OH-terminated α-cristobalite SiO2(101) bearing 4.9 single Si–OH groups per square nanometer, C atom (bonded to 3 H and C; one of 4 alike) of intact adsorbed Zr(OEt)4, 0.61 nm⁻² coverage | PBEsol ΔSCF on r²SCAN+rVV10 geometries (remark: its lab check passed, but had no case like this) | C 1s binding energy (referenced to the vacuum level of the adsorbate-free surface, calibrated to one measured line) 290.16 eV
hydroxylated monoclinic HfO2(-111), with 2.3 terminal OH, 2.3 bridging OH and 2.3 H2O per nm², C atom (bonded to 3 H and C) of intact adsorbed acetic acid, coverage 0.76 per nm² | PBEsol ΔSCF on r²SCAN+rVV10 geometries (remark: its lab check passed, but had no case like this; at best metastable, as a reacted form is lower) | C 1s binding energy (referenced to the vacuum level of the adsorbate-free surface, calibrated to one measured line) 290.80 eV